{"formula": "cluster of 2 Ir atoms on Si(110) terminated by a single H on each top Si atom", "case": "lowest form found, including any reaction with the surface", "xc": "r2SCAN+rVV10", "remark": "this method missed its lab check; it reacts with the surface, and a lower structure may well be missing", "binding energy per atom against isolated adatoms (positive if bound) [eV]": 0.85, "energy per atom relative to the bulk metal [eV]": 1.29, "binding energy per atom against free atoms (positive if bound) [eV]": 6.29}